Relaxed structures from a DFT study of Ge on As's site at the Ga core of the 30° Shockley partial in GaAs (F-43m)

They can include metastable forms and reference structures, such as a clean host or a free molecule. Learned potentials proposed many of the starting structures, and made any amorphous part.

The defect in the dipole's cell (As287Ga288Ge, charge -1), relaxed in r2SCAN:
576
Lattice="21.4436 -19.6645 0.9696 20.3312 19.6645 -0.8532 0 0 16.0337" pbc="T T T"
As 12.495 9.41 -0.362
Ga 28.724 10.223 -0.287
As 17.197 6.133 -0.184
As 24.153 6.12 -0.153
Ga 19.518 6.942 -0.151
Ga 26.461 6.933 -0.207
As 19.49 9.395 -0.164
As 26.427 9.386 -0.21
Ga 14.834 10.214 -0.229
Ga 21.806 10.208 -0.158
As 14.861 12.668 -0.2
Ga 24.114 13.478 -0.15
As 21.914 2.85 -0.072
Ga 17.263 3.683 -0.119
Ga 24.222 3.667 -0.099
As 21.805 12.662 -0.123
Ga 17.188 13.491 -0.13
As 24.137 15.932 -0.076
Ga 22.026 0.398 0.044
As 17.252 15.945 -0.047
Ga 19.581 16.777 -0.018
As 12.969 -0.455 0.141
Ga 15.215 0.416 0.052
Ga 26.862 -2.859 0.232
Ga 12.987 -2.916 0.287
As 31.648 -3.577 0.385
Ga 10.729 -6.305 0.47
Ga 31.628 -6.056 0.488
As 10.757 -3.895 0.476
As 8.392 -7.007 0.596
Ga 6.099 -2.899 0.72
Ga 34.013 -2.797 0.85
As 6.141 -0.425 0.859
Ga 3.902 0.444 0.966
As 41.239 -0.425 1.105
Ga 38.946 0.403 1.155
As 4.219 2.887 1.203
As 34.177 -0.359 1.292
Ga 6.579 3.69 1.266
As 6.636 6.147 1.368
Ga 34.496 3.741 1.499
As 34.524 6.187 1.537
Ga 8.981 6.935 1.555
Ga 11.33 10.262 1.615
As 11.428 2.811 1.682
As 32.194 2.99 1.671
As 13.69 6.132 1.721
Ga 29.91 6.996 1.672
As 29.891 9.436 1.695
As 9.584 -0.62 1.764
Ga 13.743 3.677 1.797
Ga 27.684 3.674 1.848
As 27.623 6.133 1.79
Ga 16.02 6.945 1.807
As 16.004 9.398 1.788
As 22.962 9.388 1.842
Ga 18.328 10.215 1.839
Ga 25.272 10.2 1.803
As 25.263 12.652 1.835
As 18.434 2.856 1.909
As 25.384 2.854 1.91
Ga 20.747 3.67 1.919
As 20.681 6.123 1.861
Ga 22.995 6.935 1.852
As 18.342 12.669 1.876
Ga 20.66 13.488 1.895
As 23.216 -0.421 2.048
As 30.045 -0.407 1.952
Ga 25.518 0.4 2.01
As 20.711 15.943 1.978
Ga 23.026 16.775 1.959
As 16.277 -0.415 2.113
Ga 11.766 0.398 2.075
Ga 18.575 0.408 2.068
As 18.731 -16.793 2.208
Ga 21.037 -15.96 2.176
As 21.042 -3.686 2.189
Ga 16.408 -2.867 2.216
Ga 23.355 -2.872 2.19
As 21.105 -13.503 2.251
Ga 16.496 -12.674 2.311
Ga 23.423 -12.684 2.261
As 16.5 -10.221 2.335
As 23.448 -10.227 2.289
Ga 18.808 -9.407 2.29
Ga 25.773 -9.412 2.331
As 18.787 -6.953 2.274
As 25.767 -6.956 2.304
Ga 21.099 -6.139 2.256
As 14.115 -3.703 2.307
As 28.054 -3.677 2.281
Ga 30.379 -2.819 2.312
Ga 14.155 -6.158 2.352
Ga 28.095 -6.132 2.374
Ga 9.556 -3.008 2.407
Ga 32.182 0.645 2.375
As 30.45 -10.254 2.482
Ga 11.876 -9.442 2.467
As 11.861 -6.998 2.496
As 32.796 -6.929 2.531
Ga 7.233 -6.2 2.614
As 7.251 -3.755 2.669
Ga 7.496 0.417 2.745
Ga 35.141 -6.145 2.757
As 35.193 -3.69 2.841
Ga 37.548 -2.888 2.938
As 2.841 -0.425 2.978
Ga 0.556 0.419 3.039
As 37.796 -0.435 3.146
Ga 35.507 0.356 3.251
As 7.796 2.83 3.258
As 35.617 2.852 3.461
Ga 10.169 3.591 3.607
As 10.164 6.075 3.593
Ga 33.38 6.986 3.56
As 12.496 9.409 3.648
Ga 31.091 3.841 3.686
As 31.05 6.259 3.679
Ga 12.494 6.936 3.698
Ga 28.736 10.225 3.718
As 14.927 2.855 3.845
As 28.844 2.859 3.841
As 17.193 6.123 3.827
Ga 26.467 6.945 3.799
As 19.492 9.393 3.845
As 26.433 9.398 3.797
Ga 14.829 10.224 3.777
As 14.848 12.684 3.808
As 21.918 2.853 3.933
Ga 17.255 3.67 3.894
Ga 24.223 3.669 3.908
As 24.16 6.124 3.854
Ga 19.514 6.939 3.858
Ga 21.809 10.209 3.851
As 21.819 12.666 3.885
Ga 17.18 13.491 3.883
Ga 24.131 13.487 3.857
As 24.183 15.946 3.93
Ga 22.059 0.402 4.042
Ga 28.919 0.376 3.979
As 17.235 15.945 3.976
Ga 19.561 16.775 3.996
As 19.765 -0.418 4.063
As 26.629 -0.422 4.056
Ga 15.056 0.411 4.086
As 22.185 -16.783 4.174
Ga 17.577 -15.971 4.23
Ga 24.511 -15.952 4.185
As 17.576 -3.69 4.217
As 24.531 -3.692 4.218
Ga 19.878 -2.87 4.184
As 12.732 -0.434 4.198
As 17.637 -13.508 4.299
As 24.583 -13.497 4.268
Ga 19.946 -12.686 4.264
Ga 26.914 -12.682 4.331
As 19.963 -10.228 4.292
As 26.95 -10.221 4.35
Ga 22.279 -9.411 4.289
As 15.326 -6.964 4.341
As 22.264 -6.956 4.27
Ga 17.629 -6.142 4.279
Ga 24.586 -6.144 4.293
Ga 12.939 -2.883 4.299
Ga 26.852 -2.866 4.251
As 13.048 -10.241 4.438
Ga 15.348 -9.414 4.351
As 29.3 -6.93 4.406
As 31.662 -3.58 4.396
Ga 29.285 -9.402 4.458
Ga 10.67 -6.141 4.487
Ga 31.633 -6.061 4.498
As 10.636 -3.66 4.5
As 8.383 -6.991 4.604
Ga 6.17 -2.901 4.722
As 6.423 -0.437 4.817
Ga 34.047 -2.842 4.853
Ga 4.097 0.417 4.938
Ga 32.26 0.647 4.859
As 41.156 -0.424 5.13
Ga 38.863 0.41 5.205
As 4.25 2.874 5.202
As 34.384 -0.432 5.283
Ga 6.596 3.68 5.26
As 6.647 6.141 5.364
Ga 34.515 3.747 5.488
As 34.533 6.191 5.545
As 32.23 2.974 5.639
Ga 8.987 6.935 5.557
Ga 11.33 10.262 5.624
As 11.385 2.788 5.713
As 13.678 6.115 5.733
Ga 29.904 7.004 5.708
As 29.889 9.443 5.713
Ga 13.723 3.653 5.814
Ga 27.676 3.678 5.829
As 27.618 6.136 5.798
Ga 16.012 6.936 5.813
As 16 9.392 5.79
Ga 18.326 10.209 5.845
Ga 25.27 10.196 5.813
As 25.258 12.647 5.85
As 30.245 -0.352 5.95
As 18.439 2.856 5.916
As 25.377 2.854 5.919
Ga 20.751 3.67 5.927
As 20.683 6.122 5.869
Ga 22.996 6.934 5.858
As 22.961 9.386 5.851
As 18.344 12.664 5.88
Ga 20.663 13.487 5.897
Ga 18.593 0.408 6.04
Ga 25.483 0.399 6.047
As 20.718 15.942 5.975
Ga 23.032 16.781 5.952
As 16.301 -0.42 6.059
As 23.191 -0.424 6.073
As 18.715 -16.789 6.223
Ga 21.029 -15.958 6.188
As 21.038 -3.687 6.203
Ga 16.41 -2.872 6.209
Ga 23.35 -2.874 6.202
As 21.099 -13.501 6.261
Ga 16.502 -12.67 6.319
Ga 23.418 -12.677 6.271
As 16.502 -10.219 6.348
As 23.449 -10.221 6.297
Ga 18.809 -9.406 6.302
Ga 25.775 -9.405 6.342
As 18.785 -6.953 6.287
As 25.775 -6.947 6.313
Ga 14.16 -6.161 6.346
Ga 21.097 -6.14 6.268
As 14.118 -3.708 6.284
As 28.077 -3.658 6.287
Ga 30.408 -2.785 6.322
Ga 11.625 0.387 6.272
Ga 11.876 -9.443 6.441
As 11.863 -7.001 6.436
Ga 28.106 -6.118 6.383
As 30.452 -10.255 6.489
As 32.791 -6.929 6.545
Ga 7.227 -6.212 6.633
Ga 9.523 -3.007 6.625
As 7.225 -3.772 6.716
Ga 35.133 -6.142 6.779
As 35.173 -3.686 6.882
As 2.878 -0.417 6.912
Ga 7.352 0.437 6.948
Ga 37.524 -2.874 6.961
Ga 0.587 0.419 6.99
As 37.703 -0.415 7.204
As 9.517 -0.613 7.256
As 7.758 2.856 7.287
Ga 35.397 0.437 7.351
As 35.599 2.899 7.486
Ga 10.147 3.608 7.63
As 10.155 6.085 7.604
Ga 33.371 6.994 7.568
Ga 31.093 3.727 7.679
As 31.068 6.183 7.675
Ga 12.489 6.938 7.707
As 12.495 9.409 7.655
Ga 28.723 10.225 7.729
As 28.818 2.88 7.84
As 17.197 6.133 7.834
Ga 26.46 6.934 7.811
As 26.427 9.387 7.807
Ga 14.832 10.215 7.782
As 14.857 12.671 7.81
Ga 29.005 0.432 7.919
As 14.949 2.854 7.851
As 21.914 2.85 7.944
Ga 17.262 3.683 7.898
Ga 24.221 3.668 7.918
As 24.152 6.121 7.864
Ga 19.518 6.942 7.866
As 19.49 9.395 7.854
Ga 21.806 10.208 7.86
As 21.806 12.662 7.896
Ga 17.186 13.492 7.885
Ga 24.114 13.478 7.867
As 24.137 15.932 7.942
As 26.698 -0.41 8.031
As 17.248 15.946 7.975
Ga 19.578 16.778 7.998
As 19.722 -0.416 8.08
Ga 15.215 0.416 8.069
Ga 22.024 0.398 8.06
As 22.193 -16.784 8.173
Ga 24.519 -15.955 8.182
As 17.56 -3.685 8.227
As 24.54 -3.685 8.223
Ga 19.865 -2.868 8.193
As 12.97 -0.455 8.158
Ga 17.576 -15.965 8.251
As 17.636 -13.504 8.312
As 24.586 -13.499 8.268
Ga 19.945 -12.684 8.276
Ga 26.92 -12.693 8.333
As 19.967 -10.227 8.301
Ga 22.282 -9.409 8.299
As 22.27 -6.954 8.278
Ga 17.617 -6.139 8.289
Ga 24.59 -6.139 8.3
Ga 12.987 -2.916 8.304
Ga 26.862 -2.858 8.252
As 13.027 -10.219 8.446
As 26.951 -10.229 8.356
Ga 15.336 -9.412 8.361
As 15.311 -6.959 8.352
As 29.295 -6.935 8.417
As 31.646 -3.584 8.412
Ga 29.283 -9.407 8.466
Ga 10.729 -6.305 8.487
Ga 31.625 -6.061 8.512
As 10.757 -3.895 8.493
As 8.392 -7.005 8.612
Ga 6.099 -2.899 8.737
Ga 34.007 -2.793 8.888
As 6.142 -0.425 8.877
Ga 3.902 0.443 8.984
As 41.234 -0.425 9.111
Ga 38.941 0.405 9.179
As 4.219 2.886 9.221
As 34.162 -0.358 9.303
Ga 6.579 3.689 9.283
As 6.635 6.146 9.385
Ga 34.492 3.748 9.532
As 34.524 6.193 9.552
Ga 8.98 6.933 9.572
Ga 11.328 10.26 9.632
As 11.428 2.812 9.699
As 32.193 2.992 9.69
As 13.69 6.133 9.738
Ga 29.909 6.999 9.686
As 29.89 9.439 9.709
As 9.584 -0.62 9.782
Ga 13.743 3.678 9.814
As 27.623 6.133 9.805
Ga 16.019 6.948 9.822
As 16.002 9.402 9.802
Ga 25.272 10.201 9.821
As 18.434 2.857 9.927
As 25.383 2.854 9.925
Ga 20.748 3.67 9.936
Ga 27.684 3.674 9.866
As 20.681 6.123 9.879
Ga 22.995 6.935 9.869
As 22.962 9.388 9.859
Ga 18.326 10.217 9.856
As 18.338 12.672 9.893
As 25.263 12.653 9.852
Ga 20.657 13.489 9.911
As 30.046 -0.416 9.971
Ga 25.516 0.399 10.023
As 20.708 15.944 9.995
Ga 23.022 16.775 9.975
As 16.277 -0.414 10.13
As 23.215 -0.421 10.061
Ga 11.767 0.399 10.092
Ga 18.576 0.409 10.085
As 18.73 -16.791 10.229
Ga 21.036 -15.96 10.193
As 21.041 -3.686 10.206
Ga 16.409 -2.867 10.233
Ga 23.355 -2.872 10.207
As 21.104 -13.503 10.268
Ga 16.495 -12.671 10.331
Ga 23.422 -12.685 10.278
As 23.447 -10.229 10.305
Ga 18.809 -9.406 10.307
Ga 25.771 -9.414 10.348
As 18.787 -6.953 10.29
As 25.764 -6.959 10.321
Ga 21.099 -6.139 10.273
As 14.116 -3.703 10.323
As 28.049 -3.681 10.298
Ga 30.375 -2.83 10.345
As 16.501 -10.219 10.352
Ga 14.155 -6.158 10.369
Ga 28.09 -6.135 10.394
Ga 9.556 -3.009 10.425
Ga 32.168 0.657 10.442
As 30.448 -10.257 10.5
Ga 11.877 -9.441 10.484
As 11.861 -6.997 10.512
As 32.793 -6.934 10.552
Ga 7.233 -6.2 10.632
As 7.251 -3.755 10.687
Ga 35.138 -6.145 10.769
Ga 7.495 0.416 10.764
As 35.181 -3.703 10.868
Ga 37.53 -2.879 10.955
As 2.834 -0.424 10.992
As 37.788 -0.428 11.149
Ga 0.547 0.417 11.054
Ga 35.485 0.337 11.315
As 7.796 2.83 11.276
As 35.622 2.852 11.473
Ga 10.169 3.591 11.624
As 10.164 6.075 11.61
Ga 33.38 6.987 11.58
Ga 31.087 3.85 11.7
As 31.049 6.267 11.692
Ga 12.493 6.937 11.716
As 12.495 9.409 11.665
Ga 28.737 10.223 11.735
As 17.191 6.126 11.843
Ga 26.468 6.945 11.816
As 26.433 9.398 11.814
Ga 14.828 10.227 11.794
As 14.844 12.684 11.824
As 14.927 2.856 11.862
As 21.919 2.853 11.95
As 28.843 2.858 11.855
Ga 17.255 3.673 11.911
Ga 24.223 3.668 11.924
As 24.161 6.123 11.871
Ga 19.514 6.94 11.875
As 19.49 9.394 11.861
Ga 21.808 10.211 11.868
As 21.816 12.667 11.902
Ga 17.174 13.497 11.899
Ga 24.129 13.487 11.874
As 24.181 15.947 11.947
Ga 28.911 0.375 11.988
As 17.226 15.95 11.992
Ga 19.553 16.778 12.012
As 19.766 -0.418 12.08
As 26.621 -0.424 12.068
Ga 15.057 0.412 12.103
Ga 22.061 0.402 12.058
As 22.181 -16.784 12.191
Ga 17.569 -15.961 12.249
Ga 24.507 -15.954 12.201
As 17.577 -3.689 12.234
As 24.528 -3.693 12.235
Ga 19.878 -2.869 12.201
As 12.733 -0.434 12.215
As 17.641 -13.501 12.317
As 24.58 -13.499 12.285
Ga 19.947 -12.682 12.281
Ga 26.911 -12.686 12.348
As 19.964 -10.225 12.309
Ga 22.279 -9.41 12.306
As 22.264 -6.956 12.287
Ga 17.63 -6.142 12.296
Ga 24.584 -6.145 12.31
Ga 12.94 -2.883 12.316
Ga 26.848 -2.868 12.267
As 26.946 -10.226 12.367
Ga 15.348 -9.412 12.369
As 15.327 -6.963 12.357
As 29.292 -6.941 12.423
As 31.662 -3.597 12.408
As 13.049 -10.24 12.455
Ga 29.279 -9.408 12.476
Ga 10.671 -6.142 12.504
Ga 31.619 -6.063 12.514
As 10.637 -3.661 12.517
As 8.383 -6.992 12.621
Ga 6.168 -2.901 12.739
As 6.418 -0.437 12.834
Ga 34.04 -2.785 12.866
Ga 32.273 0.638 12.936
Ga 4.09 0.417 12.955
As 41.15 -0.423 13.145
Ga 38.852 0.402 13.219
As 4.248 2.874 13.219
Ge 34.36 -0.431 13.31
Ga 6.594 3.679 13.277
As 6.646 6.14 13.381
Ga 34.516 3.735 13.503
As 32.219 2.985 13.647
As 34.533 6.185 13.562
Ga 8.986 6.934 13.574
Ga 11.328 10.265 13.641
As 11.385 2.788 13.73
Ga 29.906 7.003 13.725
As 29.889 9.442 13.731
Ga 13.723 3.653 13.831
Ga 27.676 3.678 13.843
As 13.678 6.116 13.751
As 27.619 6.136 13.814
Ga 16.011 6.938 13.83
As 15.998 9.395 13.808
Ga 25.271 10.196 13.83
As 18.44 2.857 13.932
As 25.377 2.853 13.935
Ga 20.752 3.67 13.943
As 20.683 6.123 13.885
Ga 22.997 6.933 13.874
As 22.961 9.386 13.867
Ga 18.325 10.211 13.862
As 25.257 12.646 13.866
As 18.341 12.667 13.895
Ga 20.66 13.488 13.913
As 30.219 -0.345 13.96
As 20.715 15.944 13.99
Ga 23.03 16.781 13.968
As 16.302 -0.42 14.076
As 23.191 -0.424 14.091
Ga 18.594 0.408 14.057
Ga 25.484 0.398 14.061
As 18.709 -16.792 14.238
Ga 21.021 -15.96 14.205
As 21.038 -3.687 14.221
Ga 16.41 -2.872 14.226
Ga 23.35 -2.874 14.219
As 21.098 -13.502 14.278
Ga 16.499 -12.67 14.336
Ga 23.416 -12.678 14.288
As 23.448 -10.222 14.314
Ga 18.809 -9.405 14.319
As 18.786 -6.952 14.305
As 25.773 -6.948 14.33
Ga 21.097 -6.14 14.285
As 14.118 -3.708 14.302
As 28.075 -3.659 14.302
Ga 30.405 -2.778 14.318
Ga 11.625 0.387 14.288
As 16.502 -10.218 14.365
Ga 25.774 -9.406 14.359
Ga 14.16 -6.161 14.363
Ga 28.103 -6.119 14.398
As 30.451 -10.257 14.505
Ga 11.877 -9.445 14.459
As 11.864 -7.002 14.454
As 32.792 -6.929 14.558
Ga 9.523 -3.007 14.642
Ga 7.227 -6.213 14.65
As 7.225 -3.772 14.732
Ga 35.137 -6.141 14.804
As 35.173 -3.696 14.885
As 2.873 -0.416 14.93
Ga 37.516 -2.868 14.979
Ga 0.58 0.418 15.007
Ga 7.351 0.437 14.964
As 37.71 -0.412 15.232
As 9.517 -0.613 15.271
Ga 35.383 0.42 15.311
As 7.758 2.856 15.304
As 35.602 2.887 15.504
Ga 10.147 3.608 15.647
As 10.155 6.086 15.621
Ga 33.374 6.99 15.582
Ga 31.092 3.728 15.685
As 31.069 6.183 15.696
Ga 12.489 6.939 15.724
Ga 28.993 0.434 15.926
As 14.949 2.854 15.868
As 28.817 2.883 15.856
As 19.723 -0.416 16.098
As 26.692 -0.411 16.052
As 22.19 -16.784 16.188
Ga 24.516 -15.955 16.198
As 17.56 -3.685 16.245
As 24.54 -3.685 16.241
Ga 19.865 -2.867 16.211
Ga 17.569 -15.965 16.265
As 17.637 -13.504 16.327
As 24.586 -13.499 16.284
Ga 19.945 -12.684 16.292
Ga 26.919 -12.692 16.349
As 19.967 -10.226 16.318
Ga 22.282 -9.409 16.316
As 22.27 -6.954 16.295
Ga 17.617 -6.139 16.307
Ga 24.59 -6.139 16.317
As 26.951 -10.229 16.373
Ga 15.336 -9.412 16.378
As 15.311 -6.959 16.369
As 29.296 -6.932 16.431
As 13.027 -10.221 16.464
Ga 29.284 -9.405 16.481
